First-principles data

When CaCuZnTa$_2$N$_5$ [Cc, no. 9] is calculated with HSE06, the volume is 13.8 Å³/atom.
We ran r2SCAN on Zr$_2$Si$_3$ [Pmmn, no. 59] (spin-orbit: if heavy) and found that its resistivity at 300 K of a square wire 8 nm wide in r2SCAN, with any correction for spin-orbit coupling is 34.5 μΩ cm.
When a LiGe$_2$SbTe$_4$(01$\bar{1}$8) slab [R3m, no. 160] is calculated with r2SCAN+rVV10, the surface energy is 0.37 J/m2.
When MgTe$_2$ [Pbca, no. 61] (temperature: 600, bands: hse06, carriers: holes, doping: 19) is calculated with strained cells' stresses (r2SCAN+rVV10), the longitudinal modulus, as AMSET was given it is 73 GPa.
We ran HSEsol on pyrochlore Y$_2$Ti$_2$O$_7$ [Fd$\bar{3}$m, no. 227] and found that its calculated band gap is 4.57 eV.
We ran rev-vdW-DF2 on AsSe [I4/mmm, no. 139] and found that its density is 5.47 g/cm³, its energy above competing phases is 107 meV/atom and its states at Fermi level is 0.17 per eV per atom. In the lab, AsSe (monoclinic, P21/c) shows a density of 4.811 g/cm³.
When Zr3Al3C [Fd-3m] is calculated with r2SCAN, the shear modulus is 84 GPa and the Young's modulus is 209 GPa.
When Nb2CuZn5 [P4/mmm] is calculated with r2SCAN, the bulk modulus is 140 GPa.
We ran r2SCAN on InAlO$_3$ [Pnma, no. 62] and found that its shear modulus is 118 GPa and its Young's modulus is 301 GPa.
When GdYO2Te [I4mm] is calculated with r2SCAN, the largest atomic moment is 6.85 μB, the magnetisation is 0.00 T and the lead of parallel spins over the best other order is -2 meV per magnetic atom.
We ran a model fitted to full electron-phonon transport (PBEsol, on bands fitted to HSE06's) on ordered Cd$_{0.25}$Zn$_{0.75}$Se [P6$_3$mc, no. 186] (carriers: electrons) and found that its best power factor with electrons, as a mean over directions, by a model fitted to full matrix elements is 5.7 μW/(cm K²).
We ran phonons at Γ and the response to a field (r2SCAN+rVV10) on Sn$_{13}$Te$_{10}$S$_3$ [R3, no. 146] (temperature: 300, bands: hse06, carriers: holes, doping: 19) and found that its static permittivity, as AMSET was given it is 169.4 and its polar phonon's effective energy is 16 meV.
We ran perturbation theory for phonon-assisted absorption (PBEsol, moved to HSE06's band edges) on MoO3-II [P21/m] and found that its phonon-assisted absorption coefficient 0.2 eV above the gap at 10 K is 325.9 per cm and its phonon-assisted absorption coefficient just above the gap is 555.8 per cm.
We ran r2SCAN on KBaAu$_4$ [P6/mmm, no. 191] and found that its phonon-limited resistivity at 300 K is 19.6 μΩ cm.
We ran r2SCAN on Zn(NH$_2$)F [Pna2$_1$, no. 33] and found that its density is 3.39 g/cm³, its energy above competing phases is -26 meV/atom and its cohesive energy is 3.40 eV/atom.
We ran r2SCANh on MgAl$_2$SiN$_4$ [I$\bar{4}$2m, no. 121] and found that its volume is 10.4 Å³/atom.
We ran r2SCAN on YScZr$_2$N$_4$ [R$\bar{3}$m, no. 166] and found that its volume is 12.4 Å³/atom.
When Ba$_{10}$AgAuV$_6$O$_{24}$ [P$\bar{3}$, no. 147] (temperature: 300) is calculated with Boltzmann equation in r2SCAN+U, the mean lattice thermal conductivity in r2SCAN+U at 300 K is 0.67 W/(m K), the lattice thermal conductivity in its worst direction at 300 K by the Boltzmann equation in r2SCAN+U is 0.61 W/(m K), the ratio of the best direction's lattice thermal conductivity to the worst's at 300 K by the Boltzmann equation in r2SCAN+U is 1.30, the mean width of the phonons, as a share of their frequency, at 300 K by the Boltzmann equation in r2SCAN+U is 6.55 % and the share of the lattice thermal conductivity that is tunnelling between modes at 300 K by the Boltzmann equation in r2SCAN+U is 45.82 %.
When a Cs$_3$In$_6$Sb$_2$As$_4$(001) slab [Immm, no. 71] is calculated with r2SCAN+rVV10, the surface energy is 0.30 J/m2.
We ran r2SCAN+D4, with independent particles on GeSb$_4$Te$_4$ [P$\bar{3}$m1, no. 164] and found that its film's extinction coefficient k at 193 nm is 1.40 and its film's refractive index n at 193 nm is 1.20.
We ran r2SCAN+rVV10 on CuTeSeBr [P21/c] and found that its bulk modulus is 22 GPa.
We ran r2SCAN+U on FeMoO₃ [R-3, no. 148] and found that its density is 5.98 g/cm³.
When LaBiHf2O7 [P3121] is calculated with r2SCAN, the net magnetic moment is 0.00 μB/atom.
We ran r2SCAN+U on Bi$_2$FeGaO$_6$ [R3, no. 146] (remark: with spin-orbit coupling) and found that its energy above competing phases is 44 meV/atom.